Computed values

r2SCAN run on monoclinic AcAg2InF8 (P2/m) finished: mean Bader charge (Ag) = 0.81 e, mean Bader charge (In) = 2.20 e, mean Bader charge (Ac) = 2.49 e, mean Bader charge (F) = -0.79 e
r2SCAN run on Ba3In2WO9 (P-3m1) finished: formation energy = -2.61 eV per atom
r2SCAN run on rhombohedral KNaF2 (R-3m) finished: field gradient Vzz (K) = -2.69 ×10²¹ V/m², field gradient's asymmetry (K) = 0.00, quadrupole coupling size (K) = 3.92 MHz, highest NQR line (K) = 1.96 MHz, field gradient Vzz (Na) = 0.66 ×10²¹ V/m², field gradient's asymmetry (Na) = 0.00
r2SCAN+rVV10 run on rhombohedral Rb4Pm3HoS8 (R-3m) finished: formation energy = -2.15 eV per atom
r2SCAN run on orthorhombic Zr3Co2Zn9 (Immm) finished: site moments (Co) = 1.41 μB
r2SCAN+rVV10 run on triclinic C12H10N2O5 (P-1) finished: electrons per atom (filled shells, N 2p) = 2.7, band centre from the valence band top (filled shells, N 2p) = -7.26 eV
HSE06 run on cubic Zn4Te3Se (P-43m) finished: calculated band gap = 2.09 eV
r2SCAN + spin-orbit coupling run on monoclinic KTlTiO3 (C2/c) finished: r2SCAN gap with the coupling = 3.01 eV
r2SCAN+rVV10 run on monoclinic K2ScCrSe4 (P2/m) finished: mean Bader charge (K) = 0.78 e, mean Bader charge (Sc) = 1.82 e, mean Bader charge (Cr) = 1.31 e, mean Bader charge (Se) = -1.17 e
HSE06 run on NaCo(CO3)2 (R-3) finished: calculated band gap = 4.17 eV
r2SCAN run on LaRh2GeSb (P4/nmm) finished: states at the Fermi level per eV per atom of its element (La 5d) = 0.64, states at the Fermi level per eV per atom of its element (La 4f) = 0.069, states at the Fermi level per eV per atom of its element (Rh 4d) = 0.59, states at the Fermi level per eV per atom of its element (Ge 4s) = 0.020, states at the Fermi level per eV per atom of its element (Ge 4p) = 0.32, states at the Fermi level per eV per atom of its element (Sb 5s) = 0.014
r2SCAN run on hexagonal CaAuSb (P6_3/mmc) finished: electrons per atom (filled shells, Au 5d) = 9.8, band centre from the Fermi level (filled shells, Au 5d) = -5.56 eV, electrons per atom (filled shells, Sb 5s) = 1.7, band centre from the Fermi level (filled shells, Sb 5s) = -10.37 eV, electrons per atom (filled shells, Sb 5p) = 4.4, band centre from the Fermi level (filled shells, Sb 5p) = -3.47 eV